Calculated properties

gaseous AsCl2(NiPr2), name: dichloro(diisopropylamino)arsine / G0W0@ωB97X-D3(BJ)//ωB97X-D3(BJ) (remark: not checked against measurements) / ionisation energy of occupied level 27, counted from the highest, degenerate levels grouped: 28.4 eV